Simulation summary

## second transition state in the aqueous cleavage of the Si-C bond of SiF3-C2H5 (a cluster model of a low-k film, as made or after a plasma) by acid hydrolysis with H3O⁺, 3 further explicit waters, etchant at 1 mol/L, associative path; at this point: Si-O forms, Si-C breaks and 3 H transfers
ωB97M-V/SMD//B3LYP-D4 results
Si-C Wiberg bond order (bond to the leaving group): 0.47
intrinsic atomic orbital charge on the central Si: 1.98 e
intrinsic atomic orbital charge on the leaving C: -0.70 e

## first transition state in the aqueous cleavage of the Si-C bond of Si(OH)3-CH3 (a cluster model of a low-k organosilicate) by acid hydrolysis with H3O⁺, 1 further explicit water, etchant at 1 mol/L, dissociative path; at this point: Si-C breaks and H transfer
ωB97M-V/SMD//B3LYP-D4 results
Si-C Wiberg bond order (bond to the leaving group): 0.47
intrinsic atomic orbital charge on the central Si: 1.94 e
intrinsic atomic orbital charge on the leaving C: -0.93 e

## the second intermediate in the aqueous cleavage of the Si-C bond of Si(OH)2F-CH3 (a cluster model of a low-k organosilicate) by two HF, 3 further explicit waters, etchant at 1 mol/L, its parts already together, associative path; at this point: adduct
ωB97M-V/SMD//B3LYP-D4 results
Si-C Wiberg bond order (bond to the leaving group): 0.74
intrinsic atomic orbital charge on the central Si: 1.87 e
intrinsic atomic orbital charge on the leaving C: -0.92 e